Calculated properties

* Ca1 Ga6 Pd1 (P4/mmm): r2SCAN width of hyperbolic range 0.00 eV, mean interband ε2 from 800 to 2500 nm 33
* Ba1 Cu1 S4 Te2 (I-42m): r2SCAN width of hyperbolic range 0.00 eV, mean interband ε2 from 800 to 2500 nm 22
* Ag6Zn5 (C2/m): r2SCAN width of hyperbolic range 0.00 eV, mean interband ε2 from 800 to 2500 nm 41
* O1 Ti12 Zr6 (R-3m): r2SCAN width of hyperbolic range 0.00 eV, mean interband ε2 from 800 to 2500 nm 47